Simulation summary

monoclinic PtSe4Zr (No. 12), substitutional P impurity at the Se site (P_Se) (next to 3 Pt), on 1 of 24 sublattice sites | HSE06+D3(BJ) (remark: doubtful: it includes the strain energy of another functional's geometry) | energy of substitution 0.80 eV
Cu2SiS2Se (Imm2), (010) surface, 22.0 Å film | DFT-PBEsol | calculated direct gap E_g,dir 0.391 eV
triclinic SbScSe2Te (No. 1), substitutional Mg impurity at the Sb site (Mg_Sb) (next to 6 Se), on 1 of 6 sublattice sites | r²SCAN+D3(BJ) | calculated largest gap near E_F 0.631 eV | calculated energy gap between occupied and unoccupied states 0.000 eV
monoclinic Al5As2P2Sb (No. 8) | DFT-r2SCAN | length of lattice vector a 6.967 Å | unit-cell parameter b 4.023 Å | cell parameter along the c axis 16.64 Å
Al8FeRh2, slab cut parallel to the (001) plane, film thickness ~11 Å, plane indexed on the ordered lattice, Si replacing the outermost Al atoms | DFT-HSE06 | net spin moment 0.23 μB per atom
orthorhombic Al8CoRu3Ta2Ti2 (No. 42) | DFT-r2SCAN | calculated density 6.970 g/cm^3 | mean nearest-neighbour (NN) spacing 2.642 Å | length of lattice vector a 7.998 Å | unit-cell parameter b 8.030 Å | cell parameter along the c axis 15.37 Å | mean Co–neighbor distance (12 nearest neighbors) 2.668 Å
tetragonal Cu3PdPt2 (No. 123) | DFT-PBEsol (remark: without LO-TO splitting) | maximum zone-center phonon frequency (no LO-TO splitting) 242 1/cm
monoclinic Ge5Si4Sn3 (No. 8), substitutional Sb impurity at the Sn site (Sb_Sn) (next to 3 Ge and 1 Sn), on 1 of 9 sublattice sites | DFT-HSE06 | calculated largest gap near E_F 0.219 eV | calculated energy gap between occupied and unoccupied states 0.000 eV
MgHfZr6 (P4/mmm), neutral Mg-on-Zr antisite (next to 4 Hf and 8 Zr), 32-atom cell, from the pure elements | r²SCAN-L (remark: doubtful: it includes the strain energy of another functional's geometry) | ΔE_f 0.23 eV
rhombohedral AlAs6Ga6P (No. 160), neutral Ga monovacancy (V_Ga) (site 6 of 6), pure-element reservoirs, 42-atom supercell | DFT-PBEsol (remark: doubtful) | ΔE_f 3.12 eV
rhombohedral AuPd3Sn6 (No. 166) | DFT-r2SCAN | average DOS within approximately ±0.2 eV of the Fermi level 0.326 states/eV per atom
InGaBAs3 (P1), neutral In vacancy (site 2 of 2), 24-atom cell, from the pure elements | AM05 (remark: doubtful: it includes the strain energy of another functional's geometry) | ΔE_f 1.58 eV